Simulation summary

| crystal | symmetry | system | method | result |
|---|---|---|---|---|
| Ga4Ni9Mn3 | P4/mmm | - | r²SCAN+DMFT at 600 K with a fixed double counting, paramagnetic | paramagnet's gap by DMFT 0.0 eV; largest instantaneous local moment along one axis by DMFT 3.63 μB; paramagnet's largest lasting local moment along one axis by DMFT 3.45 μB |
| S | P3221 | (11-20) surface | r²SCAN+rVV10 | surface energy 0.1 J/m2 |